When CeNiP (space group P6_3/mmc) is calculated with r2SCAN meta-GGA, the nearest neighbours (Ni–P) is 2.28 Å, the nearest neighbours (Ce–P) is 3.02 Å and the nearest neighbours (Ce–Ni) is 3.03 Å.
When Au7Bi2 (space group R-3m) is calculated with r2SCAN meta-GGA, the colour CIELAB (L*) is 81, the colour CIELAB (a*) is 3, the colour CIELAB (b*) is 3 and the colour CIELAB (C*) is 4.